1. Zr₃Ti₂Sb₃ [P6₃/mcm], vanadium-for-Ti substitution, 1-in-8 replacement: PBEsol density of states within about 0.4 eV of the Fermi level 0.922 states/eV per atom